{"compound": "orthorhombic Cd2Zn5HgS2Te6", "space_group": "Amm2", "method": "PBEsol+D3", "remark": "doubtful: it includes the strain energy of another functional's geometry", "energy of mixing from CdHg3STe3 and CdZn3STe3 in the Pmm2 structure [meV/atom]": -1.017}